HSE predicts that B3AlN4 [Cm] has a theoretical minimum direct band gap of 2.874 eV. HSE predicts that InAl3N3P [Pm, monoclinic] (-0.75% biaxial strain in the (001) plane) has a theoretical minimum direct band gap of 0.717 eV.